Calculations on the copper scandium tin sulfide CuScSnS₃ (space group Pnma) with MPB, on r2SCAN with the gap of HSE06 yield a minimum pitch between two waveguides at 1310 nm of 937 nm.